CaCuF6 (C2/m) by SevenNet-0 (machine-learned potential) -> lowest zone-center optical phonon frequency (negative if imaginary) 49.20 cm-1
Sc4IrCoAu2 (R-3m) by MACE-MPA-0 (machine-learned potential) -> lowest zone-center optical phonon frequency (negative if imaginary) 49.56 cm-1
intermetallic HfBi (P213, no. 198) by HSE06 -> lowest zone-center optical phonon frequency (negative if imaginary) 73.55 cm-1
Sc2Al3P3S3 (Pmm2, no. 25) by PET-OMat-S (machine-learned potential) -> lowest zone-center optical phonon frequency (negative if imaginary) 15.42 cm-1
FeCo7 (Fmmm) by PET-OMat-S (machine-learned potential) -> lowest zone-center optical phonon frequency (negative if imaginary) 132.5 cm-1
C10H4Br4N2 (Cc), at 6 GPa by r²SCAN+D3(BJ) -> lowest zone-center optical phonon frequency (negative if imaginary) 53.01 cm-1
barium lead sulfide Ba2PbS3 (P-3m1, no. 164) by PBEsol+D3(BJ) -> lowest zone-center optical phonon frequency (negative if imaginary) 53.00 cm-1
WTa2Co (R-3m) by PET-OMat-S (machine-learned potential) -> lowest zone-center optical phonon frequency (negative if imaginary) -54.04 cm-1